Calculations on RbBa<sub>2</sub>La<sub>18</sub>Cu<sub>32</sub>Au<sub>6</sub> (R-3m, rhombohedral) with r²SCAN yield a Φ (lowest-energy face, lowest-energy termination) of 1.94 eV.